Simulation summary

DFT-r2SCAN predicts that MgZnS2 [Cm] (remark: without LO-TO splitting) has a highest zone-center phonon of 360 cm-1.